Computed values

Calculations on TiCrNiAl (F4̄3m, #216) with HSE06 yield a volume of 14 Å³/atom.

With r2SCAN+rVV10, we obtain for Ta₂NiIrPt₂Zn₂ (C222, #21) (-0.8% equibiaxial strain in (001)) a volume of 14 Å³/atom.

Calculations on WMo₂Cr (F4̄3m, #216) with LAK yield a volume of 15 Å³/atom.

With HSE06, we obtain for LaCuAl2Ga (I4mm) a volume of 19 Å³/atom.